Simulation summary

compound  case  theory  remark  isotropic ⁶⁷Zn hyperfine coupling constant [MHz]  principal value of A(⁶⁷Zn) with the smallest magnitude [MHz]  ⁶⁷Zn hyperfine tensor eigenvalue of second-largest magnitude [MHz]  ⁶⁷Zn hyperfine coupling A_zz (largest-magnitude principal value) [MHz]
amorphous form of InGaZnO4  Zn atom (neighbours O at 1.97, 2.06, 2.07, 2.15 and 2.30 Å; H at 2.00 Å; nearest metal Zn at 2.73 Å; 2.0 Å from the defect) at interstitial H (charge 0; as H on metal; nearest metals Zn at 1.7 Å, Zn at 2.0 Å, Ga at 2.7 Å, Zn at 2.9 Å and In at 3.2 Å)  LAK on r²SCAN geometries  a learned potential made the glass; the isotropic part lacks core polarization; this form is never the stable one in HSE06  -18.1  -10.4  -21.6  -22.3